Compound & Case & Method & Remark & Result \\
\hline
CO on α-cristobalite SiO2(101) with 2.4 trimethylsiloxy and 2.4 OH groups per nm² & coverage 0.61 per nm², intact & r2SCAN+rVV10 & not checked against measurements; one of several forms of this termination & E_slab+ads − E_slab − E_ads,free -0.28 eV \\
C2H4 on Si(100)(2×1) with a single NH2 and a single H on each dimer, the NH2 groups aligned on one side of the row & coverage 0.85 per nm², intact & r2SCAN+rVV10 & not checked against measurements; at best metastable, as a reacted form is lower in r2SCAN+rVV10 & E_slab+ads − E_slab − E_ads,free -0.21 eV \\
TaF5 adsorbed on bare α-Al2O3(0001) & coverage 0.73 per nm², intact & ωB97M-V//r2SCAN+rVV10 & not checked against measurements; counts from the monomer, though the vapour can be largely dimers & E_slab+ads − E_slab − E_ads,free -4.54 eV \\
Ru(chd)(CO)3 adsorbed on Ru(0001) precovered with 7.5 O per nm² & 1.59 nm² cell, chd: 1,3-cyclohexadiene & rev-vdW-DF2 & this method missed its lab check on clean surfaces & chemisorption or physisorption energy (negative if bound) -2.61 eV; coverage-induced change in adsorption energy from the clean surface (positive if weaker) 1.12 eV \\
pyridine adsorbed on amorphous HfO2 with 6.7 OH per nm² & coverage 0.84 per nm², intact & RPA@PBEsol//r2SCAN+rVV10 & not checked against measurements; one small patch, and a learned potential made the glass & E_slab+ads − E_slab − E_ads,free -1.20 eV \\
atomic nitrogen on the bare Mo(110) surface & coverage 0.89 per nm² & r2SCAN+rVV10 & this method missed its lab check & E_slab+ads − E_slab − E_ads,free -6.75 eV; energy of adsorption from half an isolated N2 molecule -1.96 eV \\